Calculated properties

Ti2Ni2Au (P4/mbm)
functional: PBEsol
ΔE_f: -0.50 eV/atom

monoclinic In2LiSe3I (Cm, No. 8)
functional: LDA
remark: doubtful: it includes the strain energy of another functional's geometry
ΔE_f: -0.74 eV/atom

Al5N2P2As (I-4m2)
functional: PBEsol
ΔE_f: -0.64 eV/atom

cubic AgNi7 (Fm-3m, No. 225)
functional: PET-OMat-S (machine-learned potential)
ΔE_f: 0.14 eV/atom

cubic Sc3S4 (I-43d, No. 220)
functional: LDA
remark: doubtful: it includes the strain energy of another functional's geometry
ΔE_f: -2.02 eV/atom

rhombohedral CuFeO3 (R-3, No. 148)
functional: optPBE-vdW
ΔE_f: -1.15 eV/atom

cubic CdMo3 (Pm-3n, No. 223)
functional: r2SCAN
ΔE_f: 0.35 eV/atom

tetragonal Au2AgCuBa4O8 (I4/mmm, No. 139)
functional: PBEsol
ΔE_f: -1.58 eV/atom

triclinic C6Al2Cl10N2Te4 (P-1, No. 2)
functional: HSE06+D3(BJ)
remark: doubtful: it includes the strain energy of another functional's geometry
ΔE_f: -0.47 eV/atom

tetragonal Pd3PtGe2Si2 (P4mm, No. 99)
functional: LDA
remark: doubtful: it includes the strain energy of another functional's geometry
ΔE_f: -0.53 eV/atom

cubic MoK3Te4 (I-43m, No. 217)
functional: vdW-DF-cx
remark: doubtful: it includes the strain energy of another functional's geometry
ΔE_f: -0.61 eV/atom

rhombohedral Al3NiNb2 (R-3m, No. 166)
functional: HSE06
ΔE_f: -0.57 eV/atom

trigonal SnI2O3S2 (P3121, No. 152)
functional: TM
remark: doubtful: it includes the strain energy of another functional's geometry
ΔE_f: -0.64 eV/atom

orthorhombic Ru6NbTi5 (Immm, No. 71)
functional: PBEsol
ΔE_f: -0.67 eV/atom

trigonal Cs5RbAs2 (P3m1, No. 156)
functional: BEEF-vdW
ΔE_f: -0.27 eV/atom

rutile-type WO2
functional: r2SCAN+D3(BJ)
ΔE_f: -2.02 eV/atom
experiment: WO2 (monoclinic, P21/c): formation enthalpy -589.5 kJ/mol (298 K)

Mn2NiAl3 (P4/mmm)
functional: LAK
remark: doubtful: it includes the strain energy of another functional's geometry
ΔE_f: -0.31 eV/atom

rhombohedral BiGe6As (R3m, No. 160)
functional: PET-OMat-S (machine-learned potential)
ΔE_f: 0.28 eV/atom

tetragonal Cu3FeTa4 (P4/mmm, No. 123)
functional: PBEsol
ΔE_f: 0.08 eV/atom

rhombohedral GaB4NP4 (R3m, No. 160)
functional: LDA
remark: doubtful: it includes the strain energy of another functional's geometry
ΔE_f: -0.17 eV/atom

Pd7Ge (Fm-3m)
functional: rSCAN
remark: doubtful: it includes the strain energy of another functional's geometry
ΔE_f: -0.19 eV/atom

cubic MoFeSr2Se6 (Fm-3m, No. 225)
functional: r2SCAN
remark: doubtful
ΔE_f: -0.89 eV/atom

tetragonal SiTe3 (P4/mmm, No. 123)
functional: MACE-MPA-0 (machine-learned potential)
ΔE_f: 0.19 eV/atom

tetragonal TlBa2SbO6 (P4/mmm, No. 123)
functional: LDA
remark: doubtful: it includes the strain energy of another functional's geometry
ΔE_f: -2.17 eV/atom